First-principles data

With r2SCAN, we obtain for Hf3Co2Pd2Si5 [Pmm2] a density of electronic states g(E) within roughly 0.4 eV on either side of the Fermi level of 0.409 states/eV per atom.

Calculations on TaNb3Ni8Cu4 [Fmm2] with r2SCAN yield a density of electronic states g(E) within roughly 0.4 eV on either side of the Fermi level of 0.581 states/eV per atom.